Calculated properties

compound, symmetry, system, theory, remark, result
Ni4AuS8, #216, -, GGA-PBEsol, -, N(E) within ~0.4 eV of E_F 0.547 states/eV per atom
Au4Cu, I4/mmm, "Pd substituting for Au (next to 8 Au and 4 Cu), 1 in 20", GGA-PBEsol, "doubtful: the k-mesh, or the interpolation on it, may be too coarse", N(E) within ~0.4 eV of E_F 0.267 states/eV per atom
Ti2CoNiSi2, #26, -, GGA-PBEsol, -, "N(E) within ~0.4 eV of E_F 0.730 states/eV per atom; E_mix (ref. TiCoSi and TiNiSi, both Pnma) 8.181 meV/atom"
Nb2Cr3Co, #166, "neutral niobium-site vacancy (VNb), supercell of 24 atoms", r²SCAN, -, N(E) within ~0.4 eV of E_F 1.161 states/eV per atom
LaPdGa2Si, #5, -, optB88-vdW, -, N(E) within ~0.4 eV of E_F 0.297 states/eV per atom
Hf5Mo5Ge6, P321, "neutral Mo-on-Hf antisite (8-fold site), 32-atom cell", r²SCAN+SOC, -, N(E) within ~0.4 eV of E_F 0.629 states/eV per atom
SnSi3, #156, "neutral silicon-site vacancy (VSi) (site 6 of 6), supercell of 32 atoms", r²SCAN, -, N(E) within ~0.4 eV of E_F 0.176 states/eV per atom
Ta3Si5C8, Pm, "neutral Ta vacancy (site 2 of 3), 32-atom cell", BEEF-vdW, -, N(E) within ~0.4 eV of E_F 0.205 states/eV per atom